DFT results

| formula | system | functional | remark | result |
|---|---|---|---|---|
| hexafluorobutadiene adsorbed on Ge(100)-(2×1), with one H on each dimer atom | coverage 0.78 per nm², intact | r²SCAN+rVV10 | at best metastable, as a reacted form is lower in r2SCAN+rVV10 | smallest interatomic distance between non-bonded adsorbate F and surface Ge atoms 3.35 Å |
| SF6 on Si0.5Ge0.5(100)-(2×1):H, one H on every dimer atom | coverage 0.82 per nm², intact | r²SCAN+rVV10 | one random arrangement of the alloy; at best metastable, as a reacted form is lower in r2SCAN+rVV10 | smallest interatomic distance between non-bonded adsorbate F and surface Ge atoms 3.53 Å; largest Δr(S–F) upon adsorption 0.005 Å |